DFT-HSE06 predicts that F on O's site next to interstitial F in monoclinic HfO2 in P21/c (charge +1, spin 1/2, on the O site with 3 Hf at a mean 2.08 Å, about C1 symmetry, nucleus: Hf with 7 O at 2.05 to 2.24 Å, 3.06 Å from the atom with the most spin) (remark: a lower, rearranged state exists; the isotropic part lacks core polarization) has an isotropic ¹⁷⁷Hf hyperfine coupling a of -6.51 MHz and an axial ¹⁷⁷Hf hyperfine coupling b (A∥ = a + 2b) of -0.19 MHz.